Computed values

- CaPb2Ti3O9 (P4mm): MACE-MPA-0+D3(BJ) (machine-learned potential) ΔHf -2.79 eV/atom
- WTiLi2O6 (R3), under uniaxial strain of -1.5% in the [0001] direction: DFT (PBE) calculated bandgap energy 2.90 eV
- Ag5As (R32), +1.6% biaxial strain parallel to (0001): PBE+D3 calculated bandgap energy 0.00 eV
- ordered AgI0.5Br0.5 (P4/nmm): PET-MAD-S 1.6 (machine-learned potential) volume 26.9 Å^3/atom